Q: What does ωB97X-D3(BJ) give for the vapor-phase ligand metathesis of NbF₅ with SiH₂Cl₂ giving NbHF₄ and SiHCl₂F?
A: The molar activation entropy from infinitely separated reactants along the singlet reaction path at 1 bar and 298 K is -170.8 J/(mol K) and the ZPE(TS) − ΣZPE(isolated reactants) for the singlet path is 6.1 kJ/mol.

Q: What does r2SCAN+rVV10 give for non-polar orthorhombic Hf₀.₅Zr₀.₅O₂ (space group Pbcn) doped with 6.25 cat.% Sc and charge-balanced by oxygen vacancies on 1.56% of oxygen sites (clamped to the polar phase's (001) plane at -3% biaxial strain, in its own lowest orientation, one quasi-random Hf15Zr15Sc2O63 cell) (remark: not checked against measurements)?
A: The shortest lattice parameter of the pseudocubic cell is 4.889 Å, the bpc (apc ≤ bpc ≤ cpc) is 5.084 Å and the max(apc, bpc, cpc) is 5.767 Å.

Q: What does transition-state theory with Eckart tunneling on ωB97M-V//ωB97X-D3(BJ) give for the gas-phase reaction MoF6 + cyclo[CH2SiH2CH2SiH2] → Mo(CH2SiH2CH2SiH2F)F5 (second reactant: a molecular model of a carbosilane ring of two Si; surface modeled: a low-k organosilicate) (remark: not checked against measurements)?
A: The log10 of the ratio of reaction rate to collision rate at 100 °C in the high-pressure limit is -23.2, the log10 of the ratio of reaction rate to collision rate at 200 °C in the high-pressure limit is -19.5, the log10 of the ratio of reaction rate to collision rate at 300 °C in the high-pressure limit is -17.1 and the log10 of the ratio of reaction rate to collision rate at 400 °C in the high-pressure limit is -15.3.

Task: estimate the HSE06 result for the F interstitial paired with a vacant Si site in zinc-blende GeSi [F-43m] (an ordered alloy, net spin 0 μB at charge +1 and 1 μB at charge 0) (remark: the same atoms are lower as another defect).
Answer: ΔQ in the one-dimensional configuration coordinate diagram (+1/0) 3.67 amu^½ Å and max. atomic displacement, +1/0 0.44 Å

Q: What does transition-state theory on rev-vdW-DF2//r2SCAN+rVV10 give for the reaction O-H* + HfI4 → O-HfI3* + HI (first ligand exchange) on hydroxylated alpha-Al₂O₃ (0001) surface with 15.3 bridging OH groups per square nanometre (1.37 nm² cell) (remark: r2SCAN+rVV10 missed its lab check on barriers; a lower path may exist; a more strongly bound state lies off this path)?
A: The common logarithm of the rate constant in s⁻¹ for the adsorbed reactant to cross the barrier at 100 °C is 1.7, the common logarithm of the rate constant in s⁻¹ for the adsorbed reactant to cross the barrier at 200 °C is 4.2, the common logarithm of the rate constant in s⁻¹ for the adsorbed reactant to cross the barrier at 300 °C is 5.9 and the common logarithm of the rate constant in s⁻¹ for the adsorbed reactant to cross the barrier at 400 °C is 7.0.

Task: estimate the ωB97X-D3(BJ) result for gaseous SnCl3(SMe) (name: trichloro(methanethiolato)tin).
Answer: net atomic charge of tin in the Hirshfeld scheme 0.52 e, lowest Hirshfeld partial charge on any Cl atom -0.17 e, highest net charge on an individual chlorine atom from Hirshfeld population analysis -0.16 e and Hirshfeld charge on the methanethiolato ligand -0.02 e

Task: estimate the ωB97X-D3(BJ) result for gaseous ReOF3⁻ (doublet, anion of: trifluorooxorhenium).
Answer: widest F–Re–O angle 180 deg

Q: What does HSE06 (partly with r2SCAN force constants) + T-matrix and Boltzmann transport give for the Na interstitial in 4H-silicon carbide (4H polytype, charge +1, no free-carrier scattering, averaged over directions) (remark: the same calculation in r2SCAN missed its lab check on dopants that give free carriers; the defect's scattering is probably a little low; from a small supercell, whose images affect the defect strongly)?
A: The lattice heat conductivity for 1 × 10¹⁷ defects per cubic centimetre at 300 K is 471 W/(m K), the phononic thermal conductivity at 300 K with 1 × 10¹⁸ defects per cubic centimeter is 467 W/(m K), the phonon thermal conductivity at 300 K and a defect density of 1 × 10¹⁹ cm⁻³ is 437 W/(m K), the κL at 300 K with 1 × 10²⁰ defects/cm³ is 315 W/(m K) and the phonon thermal conductivity at 300 K and a defect density of 1 × 10²¹ cm⁻³ is 152 W/(m K).